Calculated properties

According to r2SCAN on a learned potential's geometries, an extra He atom in amorphous TiN (mean over cells) (remark: a learned potential made the glass; too high, as those sites weren't relaxed in DFT) has a median energy of its other sites above the most stable of 1.54 eV. At the r2SCAN on a learned potential's geometries level, one additional N atom incorporated in an amorphous Al60Ti40 matrix (mean value for the set of cells) (remark: a learned potential made the glass; too high, as those sites weren't relaxed in DFT) shows a median energy of its other sites above the most stable of 1.60 eV.